Relaxed structures from a DFT study of Be on B's site at the perfect screw dislocation in BN (F-43m)

They can include metastable forms and reference structures, such as a clean host or a free molecule. Learned potentials proposed many of the starting structures, and made any amorphous part.

The defect in the perfect supercell (B287BeN288, net moment 1 μB), relaxed in r2SCAN:
576
Lattice="13.2641 -12.5055 0 13.2641 12.5055 0 0 0 10.2107" pbc="T T T"
N 13.263 -10.942 0
B 14.736 -10.422 0
N 10.316 -8.855 0
N 14.735 -8.859 0
B 11.789 -8.336 0
B 16.208 -8.339 0
N 7.369 -6.771 -0.001
N 11.788 -6.773 0
N 16.205 -6.777 0.001
B 8.842 -6.252 0
B 13.262 -6.253 0
B 17.679 -6.256 0
N 8.842 -4.688 0
N 13.261 -4.69 0
N 17.666 -4.692 0.007
B 5.895 -4.168 0
B 10.316 -4.168 0
B 14.735 -4.17 0.001
N 5.895 -2.604 0
N 10.316 -2.604 0
N 14.737 -2.606 0
N 23.58 -2.604 0
B 2.946 -2.084 0
B 7.369 -2.083 0
B 11.791 -2.084 0
B 16.213 -2.087 0
N 2.947 -0.521 0
N 7.369 -0.52 0
N 11.791 -0.521 0
N 16.213 -0.522 0
N 20.63 -0.503 0.004
N 25.054 -0.519 -0.001
B 4.42 0 0
B 8.843 0.001 0
B 13.266 -0.001 0
B 17.688 -0.002 -0.001
N 4.42 1.563 0
N 8.843 1.564 0
N 13.266 1.562 0
N 17.687 1.564 -0.001
N 22.107 1.571 0
B 5.894 2.085 0.001
B 10.318 2.085 0
B 14.739 2.083 0
B 19.159 2.085 0
B 23.581 2.086 -0.001
N 5.894 3.647 0.001
N 10.319 3.646 0.001
N 14.74 3.647 0
N 19.159 3.65 -0.001
B 7.369 4.174 0.001
B 11.791 4.169 0.001
B 16.212 4.168 0
B 20.632 4.17 0
N 7.368 5.733 0.002
N 11.794 5.73 0.001
N 16.213 5.732 -0.001
B 8.849 6.263 0.014
B 13.264 6.252 0
B 17.685 6.253 0
N 13.267 7.815 -0.001
N 17.686 7.817 -0.001
B 10.307 8.323 0.012
B 14.737 8.336 -0.001
N 14.738 9.9 -0.001
B 13.262 12.504 0
N 8.885 7.789 0.068
B 12.526 -10.421 1.276
N 12.525 -8.857 1.276
N 16.946 -8.859 1.277
B 9.579 -8.336 1.276
B 13.999 -8.338 1.277
N 9.578 -6.772 1.276
N 13.997 -6.774 1.277
N 18.42 -6.776 1.277
B 6.631 -6.252 1.276
B 11.052 -6.252 1.276
B 15.471 -6.254 1.277
N 6.632 -4.688 1.276
N 11.052 -4.689 1.276
N 15.468 -4.691 1.279
N 19.896 -4.693 1.275
B 8.105 -4.168 1.276
B 12.526 -4.169 1.277
B 16.943 -4.173 1.277
B 21.385 -4.184 1.274
N 3.685 -2.605 1.276
N 8.106 -2.604 1.276
N 12.527 -2.605 1.276
N 16.948 -2.607 1.276
N 21.373 -2.605 1.274
B 5.157 -2.084 1.276
B 9.579 -2.084 1.276
B 14.002 -2.085 1.277
B 18.426 -2.09 1.272
B 22.842 -2.089 1.272
N 0.737 -0.521 1.276
N 5.158 -0.521 1.276
N 9.58 -0.52 1.276
N 14.002 -0.522 1.276
N 18.423 -0.521 1.276
N 22.844 -0.518 1.275
B 2.209 0 1.276
B 6.632 0.001 1.277
B 11.055 0 1.277
B 15.477 -0.002 1.276
B 19.896 0.001 1.277
B 24.316 -0.001 1.275
N 2.209 1.563 1.276
N 6.632 1.563 1.277
N 11.055 1.562 1.276
N 15.476 1.563 1.276
N 19.896 1.569 1.277
N 24.317 1.565 1.276
B 3.683 2.084 1.277
B 8.106 2.085 1.277
B 12.529 2.083 1.277
B 16.95 2.083 1.276
B 21.369 2.086 1.276
N 8.107 3.647 1.277
N 12.53 3.646 1.276
N 16.95 3.648 1.276
N 21.369 3.651 1.276
B 5.157 4.169 1.277
B 9.583 4.166 1.281
B 14.002 4.168 1.276
B 18.422 4.169 1.276
N 9.588 5.717 1.286
N 14.004 5.73 1.276
N 18.423 5.733 1.276
B 6.633 6.253 1.275
B 11.057 6.25 1.281
B 15.476 6.253 1.276
N 11.071 7.813 1.286
N 15.477 7.816 1.275
B 12.53 8.334 1.279
B 16.948 8.337 1.276
N 12.529 9.9 1.276
B 13.999 10.42 1.276
B 19.163 -4.174 2.549
B 20.636 -2.09 2.548
N 13.263 -10.942 2.552
B 14.736 -10.421 2.553
N 10.315 -8.856 2.552
N 14.736 -8.858 2.553
B 11.789 -8.337 2.553
B 16.21 -8.337 2.553
N 7.368 -6.772 2.552
N 11.788 -6.773 2.553
N 16.209 -6.775 2.553
B 8.842 -6.252 2.553
B 13.262 -6.253 2.553
B 17.685 -6.254 2.553
N 8.842 -4.688 2.552
N 13.261 -4.69 2.553
N 17.684 -4.691 2.553
B 5.895 -4.168 2.552
B 10.316 -4.168 2.553
B 14.736 -4.17 2.554
N 5.895 -2.604 2.552
N 10.316 -2.604 2.553
N 14.737 -2.606 2.553
N 19.161 -2.607 2.55
N 23.583 -2.606 2.552
B 2.947 -2.084 2.552
B 7.368 -2.083 2.553
B 11.791 -2.084 2.553
B 16.214 -2.087 2.552
N 2.948 -0.521 2.552
N 7.369 -0.52 2.553
N 11.791 -0.522 2.553
N 16.213 -0.522 2.552
N 20.634 -0.52 2.551
N 25.054 -0.521 2.552
B -0.001 -0.001 2.552
B 4.421 0.001 2.553
B 8.843 0 2.553
B 13.266 -0.001 2.553
B 17.687 -0.003 2.552
B 22.106 -0.002 2.551
N 4.421 1.563 2.553
N 8.844 1.563 2.553
N 13.266 1.562 2.553
N 17.686 1.563 2.552
N 22.106 1.565 2.552
B 5.895 2.085 2.553
B 10.319 2.082 2.554
B 14.74 2.083 2.553
B 19.159 2.084 2.553
B 23.58 2.084 2.552
N 5.895 3.647 2.553
N 10.321 3.641 2.555
N 14.74 3.646 2.552
N 19.159 3.65 2.552
B 7.37 4.169 2.553
B 11.793 4.166 2.554
B 16.213 4.168 2.552
B 20.632 4.17 2.553
N 7.371 5.73 2.554
N 11.797 5.727 2.555
N 16.214 5.732 2.552
B 8.847 6.249 2.556
B 13.268 6.251 2.554
B 17.686 6.253 2.552
N 8.847 7.813 2.565
N 13.272 7.815 2.554
N 17.687 7.817 2.552
B 10.32 8.332 2.554
B 14.74 8.336 2.553
N 14.739 9.9 2.552
B 11.79 10.419 2.551
B 12.526 -10.421 3.829
N 12.525 -8.857 3.829
N 16.947 -8.858 3.829
B 9.578 -8.336 3.829
B 14 -8.337 3.829
N 9.578 -6.772 3.829
N 13.999 -6.774 3.829
N 18.422 -6.775 3.829
B 6.631 -6.252 3.829
B 11.052 -6.252 3.829
B 15.474 -6.254 3.829
N 6.632 -4.688 3.829
N 11.051 -4.689 3.829
N 15.473 -4.691 3.829
N 19.897 -4.691 3.829
B 8.105 -4.167 3.829
B 12.526 -4.169 3.829
B 16.95 -4.171 3.829
B 21.375 -4.174 3.829
N 3.686 -2.605 3.828
N 8.106 -2.604 3.829
N 12.527 -2.605 3.829
N 16.95 -2.607 3.829
N 21.372 -2.606 3.827
B 5.158 -2.083 3.829
B 9.579 -2.084 3.829
B 14.002 -2.085 3.829
B 18.426 -2.089 3.829
B 22.844 -2.088 3.828
N 0.737 -0.521 3.828
N 5.158 -0.52 3.829
N 9.58 -0.521 3.829
N 14.002 -0.522 3.829
N 18.424 -0.522 3.828
N 22.844 -0.52 3.828
B 2.21 0 3.829
B 6.632 0.001 3.829
B 11.055 -0.001 3.83
B 15.476 -0.002 3.829
B 19.897 -0.003 3.828
B 24.317 -0.001 3.828
N 2.21 1.563 3.829
N 6.632 1.563 3.829
N 11.056 1.56 3.829
N 15.476 1.562 3.829
N 19.896 1.565 3.828
N 24.317 1.564 3.828
B 3.684 2.085 3.829
B 8.106 2.084 3.83
B 12.53 2.082 3.83
B 16.949 2.083 3.829
B 21.369 2.084 3.828
N 8.108 3.646 3.83
N 12.531 3.644 3.829
N 16.95 3.648 3.828
N 21.369 3.65 3.828
B 5.158 4.169 3.83
B 9.583 4.165 3.83
B 14.004 4.167 3.829
B 18.422 4.169 3.829
N 9.585 5.726 3.829
N 14.006 5.73 3.829
N 18.423 5.733 3.828
B 11.057 6.25 3.83
B 6.634 6.252 3.83
B 15.477 6.252 3.829
N 11.062 7.813 3.828
N 15.48 7.816 3.828
B 12.531 8.335 3.829
B 16.95 8.337 3.829
N 12.53 9.899 3.828
B 14.001 10.421 3.828
N 13.263 -10.942 5.105
B 14.737 -10.421 5.105
N 10.315 -8.856 5.105
N 14.736 -8.858 5.105
B 11.789 -8.337 5.105
B 16.211 -8.337 5.106
N 7.368 -6.771 5.105
N 11.788 -6.773 5.105
N 16.209 -6.775 5.105
B 8.842 -6.252 5.105
B 13.262 -6.253 5.105
B 17.686 -6.254 5.107
N 8.842 -4.688 5.105
N 13.261 -4.689 5.105
N 17.684 -4.691 5.105
B 5.895 -4.168 5.105
B 10.316 -4.168 5.105
B 14.736 -4.17 5.105
B 19.163 -4.173 5.11
N 5.895 -2.604 5.105
N 10.316 -2.604 5.105
N 14.738 -2.606 5.105
N 19.161 -2.607 5.105
N 23.583 -2.606 5.103
B 2.947 -2.084 5.105
B 7.369 -2.083 5.105
B 11.791 -2.084 5.106
B 16.214 -2.087 5.106
B 20.636 -2.089 5.108
N 2.948 -0.521 5.105
N 7.369 -0.52 5.105
N 11.791 -0.522 5.106
N 16.213 -0.522 5.105
N 20.634 -0.519 5.104
N 25.054 -0.52 5.104
B -0.001 -0.001 5.105
B 4.421 0.001 5.105
B 8.843 0 5.106
B 13.266 -0.001 5.106
B 17.687 -0.003 5.105
B 22.106 -0.001 5.105
N 4.421 1.563 5.105
N 8.844 1.563 5.106
N 13.266 1.562 5.106
N 17.686 1.564 5.104
N 22.106 1.566 5.104
B 5.895 2.085 5.106
B 10.319 2.082 5.106
B 14.74 2.083 5.106
B 19.159 2.085 5.104
B 23.58 2.084 5.105
N 5.895 3.647 5.106
N 10.321 3.642 5.104
N 14.741 3.646 5.105
N 19.159 3.65 5.104
B 7.37 4.169 5.106
B 11.793 4.166 5.105
B 16.213 4.168 5.105
B 20.632 4.17 5.104
N 7.371 5.73 5.105
N 11.797 5.728 5.103
N 16.214 5.732 5.105
B 8.847 6.25 5.105
B 13.268 6.252 5.105
B 17.686 6.253 5.105
N 8.848 7.814 5.09
N 13.273 7.815 5.102
N 17.687 7.817 5.105
B 10.32 8.333 5.103
B 14.741 8.336 5.104
N 14.74 9.9 5.104
B 11.79 10.419 5.105
B 12.526 -10.421 6.381
N 12.525 -8.857 6.381
N 16.947 -8.859 6.382
B 9.579 -8.336 6.381
B 13.999 -8.337 6.381
N 9.578 -6.771 6.381
N 13.997 -6.774 6.381
N 18.42 -6.775 6.382
B 6.632 -6.252 6.381
B 11.052 -6.252 6.381
B 15.472 -6.254 6.381
N 6.632 -4.688 6.381
N 11.052 -4.688 6.381
N 15.468 -4.691 6.379
N 19.897 -4.692 6.382
B 8.105 -4.168 6.381
B 12.526 -4.169 6.382
B 16.944 -4.172 6.382
B 21.385 -4.182 6.385
N 3.685 -2.605 6.381
N 8.106 -2.604 6.382
N 12.527 -2.605 6.382
N 16.948 -2.606 6.381
N 21.373 -2.603 6.38
B 5.158 -2.083 6.381
B 9.58 -2.084 6.382
B 14.002 -2.085 6.382
B 18.427 -2.09 6.386
B 22.842 -2.088 6.384
N 0.737 -0.521 6.381
N 5.158 -0.52 6.381
N 9.58 -0.52 6.382
N 14.002 -0.522 6.382
N 18.423 -0.52 6.38
N 22.844 -0.517 6.38
B 2.209 0 6.381
B 6.632 0.001 6.382
B 11.055 0 6.383
B 15.477 -0.002 6.382
B 19.896 0.003 6.38
B 24.316 -0.001 6.381
N 2.21 1.563 6.381
N 6.632 1.564 6.382
N 11.055 1.562 6.382
N 15.476 1.563 6.381
N 19.895 1.57 6.378
N 24.317 1.565 6.381
B 3.683 2.085 6.382
B 8.106 2.085 6.383
B 12.529 2.083 6.382
B 16.95 2.083 6.381
B 21.369 2.086 6.38
N 8.107 3.647 6.382
N 12.53 3.646 6.382
N 16.95 3.648 6.381
N 21.369 3.651 6.38
B 5.158 4.169 6.383
B 9.583 4.166 6.38
B 14.003 4.168 6.382
B 18.422 4.169 6.381
N 9.588 5.72 6.372
N 14.004 5.731 6.381
N 18.423 5.733 6.381
B 6.634 6.254 6.386
B 11.057 6.251 6.379
B 15.476 6.253 6.381
N 11.072 7.814 6.37
N 15.477 7.816 6.381
B 12.531 8.335 6.378
B 16.949 8.337 6.381
N 12.53 9.9 6.38
B 14 10.421 6.381
N 20.63 -0.501 7.649
N 8.887 7.791 7.585
B 10.309 8.325 7.647
N 13.263 -10.942 7.657
B 14.736 -10.422 7.658
N 10.316 -8.854 7.657
N 14.735 -8.859 7.658
B 11.789 -8.336 7.658
B 16.208 -8.339 7.658
N 7.369 -6.771 7.657
N 11.788 -6.772 7.657
N 16.205 -6.777 7.657
B 8.842 -6.252 7.658
B 13.262 -6.253 7.658
B 17.679 -6.255 7.659
N 8.842 -4.688 7.658
N 13.261 -4.69 7.658
N 17.667 -4.692 7.65
B 5.895 -4.168 7.658
B 10.316 -4.168 7.658
B 14.736 -4.17 7.658
B 19.152 -4.183 7.673
N 5.895 -2.604 7.658
N 10.316 -2.604 7.658
N 14.737 -2.606 7.658
N 19.159 -2.604 7.659
N 23.581 -2.603 7.654
B 2.946 -2.084 7.658
B 7.369 -2.083 7.658
B 11.791 -2.084 7.658
B 16.214 -2.087 7.658
B 20.64 -2.081 7.669
N 2.947 -0.521 7.658
N 7.369 -0.519 7.658
N 11.791 -0.521 7.658
N 16.213 -0.521 7.658
N 25.055 -0.519 7.657
B 4.42 0.001 7.658
B 8.843 0.001 7.659
B 13.266 -0.001 7.658
B 17.688 -0.002 7.658
B 22.107 0.004 7.657
N 4.421 1.563 7.658
N 8.843 1.565 7.659
N 13.266 1.562 7.658
N 17.687 1.564 7.657
N 22.107 1.571 7.656
B 5.895 2.086 7.658
B 10.318 2.085 7.659
B 14.739 2.083 7.658
B 19.159 2.085 7.657
B 23.581 2.086 7.657
N 5.894 3.647 7.658
N 10.319 3.647 7.658
N 14.74 3.647 7.658
N 19.159 3.651 7.657
B 7.369 4.174 7.66
B 11.791 4.169 7.659
B 16.212 4.168 7.658
B 20.632 4.17 7.657
N 7.368 5.734 7.657
N 11.794 5.73 7.657
N 16.213 5.732 7.657
B 8.848 6.263 7.652
B 13.264 6.253 7.658
B 17.685 6.253 7.658
N 13.267 7.815 7.657
N 17.686 7.817 7.657
B 14.737 8.336 7.658
N 14.738 9.9 7.657
B 11.785 10.418 7.658
B 13.262 12.504 7.657
B 12.527 -10.42 8.934
N 12.526 -8.856 8.934
N 16.943 -8.863 8.934
B 9.579 -8.335 8.934
B 13.999 -8.337 8.934
N 9.578 -6.771 8.934
N 13.997 -6.774 8.934
N 18.408 -6.787 8.935
B 6.631 -6.252 8.934
B 11.052 -6.252 8.934
B 15.471 -6.255 8.935
B 19.88 -6.243 8.937
N 6.632 -4.688 8.934
N 11.052 -4.688 8.934
N 15.468 -4.691 8.934
N 19.815 -4.716 8.934
B 8.105 -4.168 8.934
B 12.526 -4.169 8.934
B 16.944 -4.173 8.935
Be 21.366 -4.181 8.94
N 3.685 -2.605 8.934
N 8.106 -2.604 8.934
N 12.527 -2.605 8.934
N 16.947 -2.607 8.934
N 21.372 -2.513 8.93
B 5.157 -2.084 8.934
B 9.58 -2.084 8.935
B 14.002 -2.086 8.935
B 18.427 -2.09 8.934
B 22.83 -2.08 8.934
N 0.736 -0.521 8.934
N 5.158 -0.52 8.934
N 9.58 -0.52 8.934
N 14.002 -0.522 8.934
N 18.423 -0.519 8.933
N 22.852 -0.501 8.933
B 2.208 -0.001 8.934
B 6.632 0.001 8.935
B 11.055 0 8.935
B 15.477 -0.002 8.934
B 19.897 0.002 8.934
B 24.318 0.004 8.934
N 2.209 1.562 8.934
N 6.632 1.565 8.935
N 11.055 1.563 8.935
N 15.476 1.563 8.934
N 19.896 1.57 8.933
N 24.319 1.57 8.933
B 3.682 2.083 8.934
B 8.106 2.087 8.935
B 12.529 2.084 8.935
B 16.95 2.083 8.934
B 21.37 2.086 8.934
N 12.529 3.647 8.934
N 16.95 3.648 8.934
N 8.106 3.651 8.935
N 21.369 3.652 8.934
B 5.152 4.166 8.935
B 9.58 4.174 8.936
B 14.002 4.168 8.934
B 18.422 4.169 8.934
N 9.583 5.733 8.934
N 14.003 5.731 8.934
N 18.423 5.733 8.934
B 11.051 6.255 8.935
B 15.475 6.253 8.934
N 11.055 7.813 8.933
N 15.476 7.816 8.934
B 12.521 8.334 8.934
B 16.948 8.337 8.934
N 12.526 9.899 8.933
B 13.998 10.419 8.934
B 19.152 -4.185 10.198
N 19.159 -2.605 10.207
B 20.64 -2.084 10.199
B 22.107 0.003 10.21
B 11.784 10.418 10.21
